(100) MgGa2SiAs4 surface (space group #121), 11.5 Å film; DFT (r2SCAN); work function: 4.37 eV
K4InCl5 (space group #87); vdW-DF2 (remark: doubtful: it includes the strain energy of another functional's geometry); formation energy: -2.20 eV/atom
NbO, (110) slab, about 10 Å thick, with W for the outermost Nb; DFT-PBEsol; mean distance to the nearest neighbour: 1.992 Å; height between the outermost atoms: 8.549 Å; distance from a replaced site to the nearest atom of the rest of the film: 1.940 Å
(100) Na2CdTiO4 surface (space group #82), 10.2 Å film; DFT (r2SCAN); electron affinity: 3.33 eV